Calculated properties

V_O near the a-Al$_{2}$O$_{3}$/a-In$_{3}$GaZn$_{2}$O$_{8}$ interface, 0.4 Å into the amorphous Al2O3 from interface 2 / r2SCAN (remark: one site in one model; one charge is only metastable; a nearby site is lower; a lower state of another sort isn't counted; includes a wider rearrangement of the stack; a lower structure may be missing; the same calculation in HSE06 missed its lab check) / +2/+1 CTL referenced to the VBM of amorphous In$_{3}$GaZn$_{2}$O$_{8}$: 2.43 eV / +2/0 CTL referenced to the VBM of amorphous In$_{3}$GaZn$_{2}$O$_{8}$: 1.82 eV
V_O near the a-HfO$_{2}$/a-In$_{3}$GaZn$_{2}$O$_{8}$ interface, 2.0 Å into the amorphous HfO2 from interface 1, at a site bonded to 2 Hf + 1 Zn / HSE06 (remark: one site in one model; one charge is only metastable; the carrier is trapped on other atoms nearby; not converged with the cell's size; a lower structure may be missing; this method missed its lab check) / +2/+1 CTL referenced to the VBM of amorphous In$_{3}$GaZn$_{2}$O$_{8}$: 2.99 eV / CTL (+2/+1) depth below the a-In$_{3}$GaZn$_{2}$O$_{8}$ CBM: -0.73 eV / +2/+1 CTL referenced to the VBM of amorphous HfO$_{2}$: 3.43 eV / CTL (+2/+1) depth below the a-HfO$_{2}$ CBM: 2.13 eV